When an AgNiO₂(001) slab [No. 15] (9.9 Å slab) is calculated with DFT (PBEsol), the work function is 4.88 eV.
When a sheet of S₄SnW [No. 8] (1L) is calculated with rVV10 (remark: doubtful), the work function is 6.06 eV.
We ran HSE06 hybrid DFT on a neutral selenium-site vacancy (V_{Se}) (site 1 of 5) in a sheet of Mo₂NbSSe₅ (periodic cell with 27 atoms) (remark: doubtful) and found that its work function is 5.59 eV.
When a C₂SeSnZr₄(11-20) slab [No. 187] (6.8 Å slab) is calculated with HSE06 hybrid DFT, the work function is 3.17 eV.
We ran r2SCAN meta-GGA on a neutral sulfur-site vacancy (V_{S}) (3-fold site) in a sheet of SSe₃SnTi (periodic cell with 36 atoms) (remark: doubtful) and found that its work function is 5.55 eV.
When the (101) surface of MnRh2Al3 [P4/mmm] (11.2 Å film) is calculated with BLYP, the work function is 3.54 eV.
We ran r2SCAN meta-GGA on an AgS₂Ta(10-10) slab [No. 194] (8.5 Å slab) and found that its work function is 4.32 eV.
We ran HSE06 hybrid DFT on a RhRu₅(10-10) slab [No. 155] (8.1 Å slab) and found that its work function is 4.38 eV.
We ran HSE06 hybrid DFT on the (101) surface of Hf4CuP [P4/mcc] (4.0 Å film) and found that its work function is 3.60 eV.
We ran DFT (PBEsol) on a (110) film of C₅Nb₄V (~9 Å thick ({321} of the parent cubic lattice)) and found that its work function is 3.63 eV.
We ran HSE06 hybrid DFT on a D019 SnTi₃(10-10) slab [No. 194] (5.1 Å slab) and found that its work function is 4.47 eV.
When a (100) film of CoGaPtTi (ca. 10 Å thick) is calculated with r2SCAN meta-GGA, the work function is 4.37 eV.